Calculated properties

monoclinic Cr$_3$Se$_4$ (C2/m), ferromagnetic order by revTPSS => net spin moment 1.42 μB/atom
orthorhombic ReFeNi$_2$ (Pmmm) by GGA-PBEsol (remark: not the ground state) => net spin moment 0.00 μB/atom
Na2NiAlF7 (Imma), +3.6% shear strain between [100] and [001] by GGA-PBEsol => net spin moment 0.18 μB/atom; vs experiment: unstrained Na2NiAlF7 (Imma): saturation moment per atom = 0.00755 μB (spontaneous moment, extrapolated to 0 K, magnetisation)
CuVSiO4 (Cmcm) by r²SCAN => net spin moment 0.00 μB/atom
rhombohedral Fe$_5$NiO$_8$ (R$\bar{3}$m) by GGA-PBE (remark: not the ground state) => net spin moment 1.63 μB/atom
hexagonal Mn$_6$PbGe (P$\bar{6}$m2) by GGA-PBEsol => net spin moment 1.20 μB/atom
orthorhombic chromium(III) tantalate (Cmmm), (001) plane strained biaxially by -3%, remaining dimensions unchanged by PBEsol+U => net spin moment 0.50 μB/atom
SrMn2As2 (P-3m1), spins ferromagnetic by GGA-PBEsol => net spin moment 0.94 μB/atom